Within r²SCAN+rVV10, Tl5At2F3 (C2/m) is found to have a shortest Tl–F distance of 2.39 Å and a shortest Tl–At distance of 3.53 Å.

Hf₆Si₂P (P6̄2m, #189) was studied in r²SCAN, where its L* (CIELAB colour) equals 82, its CIE a* equals -4, its CIE 1976 b* coordinate equals 11 and its C* (CIELAB color) equals 12.

BiCa₃P (C2/m, #12) was studied in r²SCAN+rVV10 shifted to the HSE06 gap, where its n(0) equals 3.08, its high-frequency dielectric constant ε_∞ equals 9.48, its n(589 nm) equals 4.09, its zero-frequency electronic birefringence Δn(0) equals 0.053, its birefringence at a wavelength of 589 nm equals 0.219 and its photon energy at which the direct absorption coefficient reaches 1 μm⁻¹ equals 1.70 eV.

Within r²SCAN+rVV10, La6PdCl11 (C2/m) is found to have an E_above_hull of 5 meV atom⁻¹, a crystal binding energy relative to isolated atoms of 4.90 eV atom⁻¹ and a mass per unit volume of 4.41 g/cc.

Ru₆Hf₅Sb (Immm, #71) was studied in r²SCAN, where its real part of the relative permittivity at 633 nm equals 10 and its imaginary part of the dielectric function at 633 nm equals 21.

Ni6Zn2N (P4/mmm) was studied in r²SCAN, where its bulk modulus equals 199 GPa.

Within HSE06, AuNa₃O₂ (Ibam, #72) is found to have a calculated energy gap of 2.44 eV.

AlZr₄N₂ (Cmcm, #63) was studied in r²SCAN, where its modulus of rigidity equals 99.2 GPa, its Young's modulus E equals 249 GPa, its transverse contraction ratio equals 0.25, its mass per unit volume equals 6.29 g/cc, its hydrostatic bulk modulus equals 168 GPa and its A^U equals 0.30.

Within r²SCAN, GaCuMgBa (R3m, #160) is found to have a plasma energy ħω_p of 3.38 eV, a r.m.s. Fermi speed of 4.97 ×10⁵ m/s, a figure of merit ρ_0λ of 24.4 ×10⁻¹⁶ Ω m², a minimum plasma energy ħω_p of 2.68 eV, a maximum plasma frequency of 3.68 eV and a product of resistivity and electron mean free path along the most favourable axis of 23.3 ×10⁻¹⁶ Ω m².

Al₂Au₂Y (I4/mmm, #139) was studied in r²SCAN, where its modulus of rigidity equals 33.8 GPa, its Young's modulus E equals 92.3 GPa, its transverse contraction ratio equals 0.36, its mass per unit volume equals 9.07 g/cc, its hydrostatic bulk modulus equals 112 GPa and its A^U equals 0.46.

Sc3TiNi8 (R3m) was studied in r²SCAN, where its plasma energy ħω_p equals 2.71 eV, its r.m.s. Fermi speed equals 2.03 ×10⁵ m/s, its figure of merit ρ_0λ equals 16.3 ×10⁻¹⁶ Ω m², its minimum plasma energy ħω_p equals 2.36 eV, its maximum plasma frequency equals 2.87 eV and its product of resistivity and electron mean free path along the most favourable axis equals 14.8 ×10⁻¹⁶ Ω m².

Within r²SCAN+rVV10 shifted to the HSE06 gap, C₁₁H₉N₃O₂ (P2₁, #4) is found to have a calculated absorption onset relative to the band gap of 0.15 eV, a photon energy at which the direct absorption coefficient reaches 10 μm⁻¹ of 2.47 eV, an absorption coefficient at 589 nm from direct transitions of 0.00 per μm and a theoretical maximum power conversion efficiency of a 0.5 μm thick solar cell from direct absorption of 8.9 %.